{"compound": "Ca2NiRh3", "space_group": "R-3m", "system": "(01-12) surface, no spin", "method": "r2SCAN meta-GGA", "γ_surf [J m-2]": 1.57}
{"compound": "Sb4BO16P3", "space_group": "Cm", "method": "HSE06 hybrid DFT", "theoretical band-gap energy [eV]": 1.14}
{"compound": "LiIn2AsSe2", "space_group": "I-4m2", "method": "r2SCAN+rVV10", "K0 [GPa]": 42}
{"compound": "PrPdIn", "space_group": "P-62m", "method": "r2SCAN meta-GGA", "formation energy [eV/atom]": -0.86}